First-principles data

crystal; system; theory; remark; Bader charge on the reacting S atom in the transition state [e]; Bader charge on the reacting Cl atom in the transition state [e]
bare Mo(110); "reaction [C6H13S]* + MoO2Cl2 → Cl* + [C6H13S]MoO2Cl* at a full inhibitor layer of hexanethiol (bound by HexSH → C6H13S* + ½ H2; 5.9 per nm²), less one molecule per cell,, 1.54 nm² cell"; r²SCAN+rVV10; the reference layer relaxed to a lower form; -0.63; -0.64